{"compound": "4H-SiC", "system": "C-Cl pair (C(Si)–Cl(C)), 4H polytype, charge 0, spin 1/2, on the hexagonal site of C and the quasi-cubic site of Si, about Cs symmetry, nucleus: Si with 4 C at 1.88 to 1.91 Å and 1 Si at 2.65 Å, 2.65 Å from the atom with the most spin, mean of 2 alike", "method": "DD-PBE0 on HSE06 geometries", "remark": "the isotropic part lacks core polarization", "isotropic ²⁹Si hyperfine coupling a [MHz]": -21.3, "axial ²⁹Si hyperfine coupling b (A∥ = a + 2b) [MHz]": -1.30}
{"compound": "Si", "system": "Au at a substitutional site adjacent to interstitial vanadium, charge +1, spin 1/2, about C2v symmetry, nucleus: Si with 4 Si at 2.33 to 2.42 Å and 1 V at 2.47 Å, 2.47 Å from the atom with the most spin, mean of 2 alike", "method": "HSE06", "remark": "the ground state is unsure; may be spin-contaminated; rough, as it's sensitive to the k-mesh; the isotropic part lacks core polarization", "isotropic ²⁹Si hyperfine coupling a [MHz]": 48.2, "axial ²⁹Si hyperfine coupling b (A∥ = a + 2b) [MHz]": 1.55}